Calculated properties

PBEsol gives Ba2TiSnO6 (space group I4/mmm, tetragonal) (on the lattice of Sr2TiSnO6) a mean NN distance of 2.115 Å and a mean bond length between the Ba site and its 12 nearest neighbours of 2.806 Å.

r2SCAN+rVV10 predicts that ordered Ge0.25Si0.75C (space group Pmm2, orthorhombic) has a formation energy from the elements of 0.48 eV atom⁻¹.